DFT results

compound, symmetry, functional, excess volume of the spin-polarised over the non-spin-polarised state [%], unit-cell deformation Σ_M between spin-polarised and non-spin-polarised structures [%]
Ca2CoO4, I4/mmm, r2SCAN, 1.06, 0.21